{"compound": "C on Si's site near the interface of Al2O3 on 4H-SiC(0001)", "system": "3.4 Å into the 4H-SiC from interface 1, the Si face, (0001), of 4H-SiC against Al2O3, at a site bonded to 4 C", "method": "HSE06", "remark": "one site in one model; this method missed its lab check", "isotropic C-13 hyperfine coupling of the atom with the largest spin density, charge state -1 [MHz]": 128.8}
{"compound": "a shorted capacitor of wurtzite Al0.86B0.14N (0001) between MoSi2(110) electrodes", "system": "8 cation planes thick, ordered alloy with zigzag chains of the rarer cation, tetragonal MoSi2 strained to fit the film, abrupt single-domain model", "method": "RPBE on r2SCAN+rVV10 geometries", "remark": "not checked against measurements; an electrode reconstructed", "out-of-plane internal field E_int in the film (positive if parallel to the polarization) [MV/cm]": -1.9}
{"compound": "interface model of monoclinic HfO2(001) on a-SiO2", "system": "Hf atom (bonded to 6 O at 1.90 to 2.24 Å and 1 H at 1.94 Å; bonded to the added H; 1.6 Å into the monoclinic HfO2 from the interface) at interstitial H (charge -1; 0.4 Å into the monoclinic HfO2 from the interface) in a stack", "method": "HSE06", "remark": "one small model of the interface", "IAO atomic charge of hafnium in the electronic ground state [e]": 1.41}
{"compound": "reaction Rh(C2H4)2(acac)* → Rh(C2H4)(acac)* + C2H4* on Rh(211) precovered with 11.2 H per nm²", "system": "1.78 nm² cell, acac: acetylacetonate", "method": "RPBE//rev-vdW-DF2", "remark": "DFT didn't follow the whole path; the reactant is unbound in this method, so this means little", "activation energy from the adsorbed reactant [eV]": 0.24}
{"compound": "Fe at the Ga site near the GaN(0001) interface with Al2O3 on top", "system": "3.4 Å inside GaN from interface 1, Al2O3/GaN on the (0001) Ga face", "method": "TASK", "remark": "one site in one model; one charge is only metastable", "E_t − E_v (+1/0), GaN [eV]": -0.20}
{"compound": "amorphous Al2O3 surface at a coverage of 7.2 F atoms per nm²", "system": "surface Al atom (bonded to 4 O and F, and to F of the adsorbate; 3.2 Å below the adsorbate-free surface's top heavy atom) beside reacted F2 (split into 2 × F (on Al)), areal coverage of 0.90 per square nanometer", "method": "PBEsol ΔSCF on r2SCAN+rVV10 geometries", "remark": "its lab check passed, but had no case like this; one small patch, and a learned potential made the glass; the surface is metastable, as it has a lower form; its calibration, in a metal, may not carry over; other products may be lower", "binding energy E_b of the aluminum 2p3/2 level with respect to the vacuum level of the surface without adsorbates (calibrated to one measured line) [eV]": 80.66}
{"compound": "ordered Ga0.125Al0.875N", "space_group": "Cm, #8", "system": "Ag_Al center, chemically ordered alloy, 2a site, 4 N neighbors, mean bond length 1.90 Å", "method": "DD-RSH-CAM", "ZPL energy for electron capture by the -1 charge state [eV]": 3.11, "reorganization energy for electron capture by the q = -1 defect [eV]": 0.64, "average phonon energy ⟨ħω⟩ for electron trapping at a defect of charge -1 [meV]": 77, "lower bound on the HR factor for electron capture at charge -1": 8.3, "classical ΔE_b for nonradiative electron capture at charge -1 [eV]": 2.40, "emission peak energy for radiative electron capture in charge state -1 [eV]": 2.47}
{"compound": "monoclinic zirconium(IV) oxide", "system": "Hf_Zr-O_i complex, charge +1, spin 1/2, about C1 symmetry, nucleus: Zr with 8 O at 2.07 to 2.58 Å, 2.58 Å from the atom with the most spin", "method": "HSE06", "remark": "this charge is never the stable one; the isotropic part is numerically unsure by about 3 MHz; the isotropic part lacks core polarization", "⁹¹Zr principal hyperfine coupling constant of smallest magnitude [MHz]": 3.13, "⁹¹Zr hyperfine interaction tensor eigenvalue of second-largest magnitude [MHz]": 3.29, "largest-magnitude principal value of the ⁹¹Zr hyperfine tensor [MHz]": 3.50}
{"compound": "cluster of 5 Ta atoms on a MoSe2 monolayer", "system": "no reaction with the surface", "method": "r2SCAN+rVV10", "remark": "this method missed its lab check; a larger cell may hold a lower, longer shape; rests on an intact structure that is metastable against reacting with the surface; the flat form isn't level", "E(heaped or upright) − E(flat-lying) [eV]": -1.84}
{"compound": "4H-carborundum", "system": "C_i-O_i complex, total spin moment of 1 μB in the -1 charge state and 0 μB in the -2 charge state", "method": "r²SCAN", "generalized coordinate change ΔQ, charge states -1/-2 [amu^½ Å]": 2.89, "maximum atomic displacement between charge states -1 and -2 [Å]": 0.45}
{"compound": "clean (111) surface of aluminum", "system": "F atom (in F4W; bonded to W) of the adsorbed product of the step WF5* → WF4* + F* (earlier: WF6 dissociates at its bond to F), areal coverage of 0.91 per square nanometer", "method": "r2SCAN ΔSCF on r2SCAN+rVV10 geometries", "remark": "not checked against measurements; not fully relaxed in its magnetic state; may be in another magnetic state; the product may have lower forms", "F 1s binding energy shift relative to F bonded to W in gas-phase WF6 (work function of the adsorbate-free surface added) [eV]": -5.08, "F 1s BE shift, initial-state part (adsorbate-free surface WF added, reference: F bonded to W in gas-phase WF6) [eV]": -1.62, "F 1s BE shift due to final-state effects, referenced to F bound to W in WF6 vapor (WF of the adsorbate-free surface added to the BE) [eV]": -3.46}
{"compound": "hydroxylated wurtzite ZnO(0001), with 5.6 bridging OH per nm²", "system": "C atom (in C4H10AlO; bonded to 3 H and C; one of 2 alike) of the adsorbed product of the step O-H* + AlMe2(OiPr) → O-AlMe(OiPr)* + CH4, coverage 0.92 per nm²", "method": "r2SCAN ΔSCF on r2SCAN+rVV10 geometries", "remark": "not checked against measurements; the slab has an unscreened polarization field; the product may have lower forms", "shift in carbon 1s binding energy from that of carbon bonded to 3 H and one C in gaseous dimethylaluminium isopropoxide [eV]": -1.97, "initial-state part of the C 1s shift (relative to C bonded to 3 H and C in gaseous AlMe2(OiPr)) [eV]": -0.69, "core-hole screening contribution to the C 1s shift relative to C bonded to 3 H and C in gaseous dimethylaluminium isopropoxide [eV]": -1.28}
{"compound": "the reaction CH3CCH2N(CH3)CH3* → N(CH3)2* + CH3CCH2* on Al-terminated Ni2Al3(10-11)", "method": "rev-vdW-DF2", "length of the breaking C-N bond in the transition state [Å]": 2.43, "absolute value of the transition-state imaginary frequency, frozen slab [cm-1]": 101, "net Bader charge on the adsorbate in the activated complex [e]": -1.66, "zero-point energy correction to the forward activation energy [eV]": -0.15}
{"compound": "GaN/Si3N4 heterostructure formed on the polar surfaces of GaN", "system": "Ga atom (bonded to 3 N at 1.96 to 2.09 Å and 1 Ga at 2.65 Å; 1.8 Å from the defect's centre; 6.2 Å into the GaN from the interface at the Ga face (0001) of GaN) at an N vacancy (charge -1; 6.0 Å into the GaN from the interface at the N face (000-1) of GaN) in a stack", "method": "r2SCAN ΔSCF on HSE06 geometries", "remark": "atoms' shifts narrowly missed their lab check; one small model of the interface", "E_B(Ga 2p, with defect) − E_B(Ga 2p, same atom without defect) [eV]": -0.82}
{"compound": "a Si vacancy near the interface of SiO2 on Si(001) (model 3)", "system": "2.1 Å into the Si from interface 1, at a site bonded to 4 Si", "method": "HSE06", "remark": "one site in one model; the defect moves or rebonds away from this site; includes a wider rearrangement of the stack; its rebonding leaves an atom further out short of a bond; this method missed its lab check", "charge transition level above the Si VBM for -1 → 0, at the fixed geometry of the initial charge state [eV]": 0.25, "Franck-Condon shift in the final state of the -1 → 0 charge transition [eV]": 0.48, "offset ΔQ of the potential energy minima in the configuration coordinate diagram, 0/-1 [amu^½ Å]": 3.0}
{"compound": "H2O* + Br* → HBr* + OH* over the Mo/Si-terminated (110) face of tetragonal MoSi2", "method": "r2SCAN+rVV10//rev-vdW-DF2", "remark": "the same calculation in rev-vdW-DF2 missed its lab check; the top lies below the separated reactants or products", "energy barrier measured from the isolated adsorbed reactants [eV]": 0.90}